DFT results

hydrogen-passivated Si(100)-2×1 surface with a single H on every dimer atom, C atom (in C9H17N2Zr; bonded to H, 2 C and Zr; one of 5 alike) of the adsorbed product of the step Si-H* + ZrCp(NMe2)3 → Si-Zr(C5H5)(NMe2)2* + HNMe2, adsorbate coverage of 0.85 per nm²
functional: r2SCAN on r2SCAN+rVV10 geometries
remark: the product may have lower forms
Bader charge of C (ground state): -0.17 e
Bader charge of C (with the core hole, counting its charge): -1.30 e
adsorbate's gain of Bader electrons with the core hole (which overstates the charge transfer): 0.19
range of the initial-state C 1s shifts over the like atoms (highest less lowest): 0.15 eV